Computed values

Nb4O5 (space group P42/nmc, #137) / mBEEF (remark: doubtful: a missing or small moment may come from starting with too little spin, or none) / DOS within ~0.4 eV of EF 0.299 states/eV per atom
Ti2Ag (space group I4/mmm), Na substituting for Ag, 1 in 9 / vdW-DF3-opt2 / DOS within ~0.4 eV of EF 0.887 states/eV per atom
NScZr (space group P3m1, #156) / r²SCAN / DOS within ~0.4 eV of EF 0.693 states/eV per atom
Mg2MnS8Sc3 (space group R-3m, #166), substitutional Na impurity at the Mg site (NaMg), 1-in-4 replacement / r2SCAN+rVV10 / DOS within ~0.4 eV of EF 0.099 states/eV per atom / DOS spin polarization near EF 94.11 % / net spin magnetisation per cell 7 Bohr magnetons / largest atomic spin magnetic moment 3.904 Bohr magnetons